DFT results

formula  case  method  remark  result
amorphous Ta2N with one added W atom  relaxed from the largest voids, mean over sites  PBEsol on r2SCAN geometries  not checked against measurements; a learned potential made the glass; the glass settled further at some sites; an estimate, as the glass settled further at some sites  insertion energy relative to bulk W 0.45 eV
extra O atom at an interstitial site near the amorphous HfO2/amorphous In2O3 interface  5.0 Å into the amorphous In2O3 from interface 2, bonded to 2 In + 1 O at charge +2, bonded to 3 In at charge -2  TASK  one site in one model; shallow levels aren't counted; includes a wider rearrangement of the stack; the defect moves or rebonds away from this site; its depth differs with its charge  equilibrium charge state for E_F = E_VBM of a-In2O3 2 e; thermodynamically stable charge state for E_F at the a-In2O3 CBM -2 e
a 6-atom Pt cluster on θ-TaN(0001), with a full layer of NH in the places of the next N  unreacted with the surface  RPBE  the same calculation in r2SCAN+rVV10 missed its lab check; a lower flat form between the capping groups may have been missed; another search's cluster is lower in this method; a larger cell may hold a lower, longer shape; rests on an intact structure that is metastable against reacting with the surface; an idealized termination  total energy difference, heaped or upright configuration minus flat-lying configuration 1.06 eV
the aqueous cleavage of the Si-O bond of Si(CH2CH2CF3)(CH3)2-OSiH3 (a cluster model of a silylated oxide or low-k film) by HF  3 further explicit waters, etchant at 1 mol/L, associative path  PBE0-D3(BJ)/SMD//B3LYP-D4  this method missed its lab check  G(reactant complex) − G(separated reactants) at 25 °C 27.2 kJ/mol; free energy ΔG of the reaction intermediate referenced to infinitely separated reactants (adduct, 25 °C) 112.9 kJ/mol; ΔG of the product complex vs. separated reactants (25 °C) 23.7 kJ/mol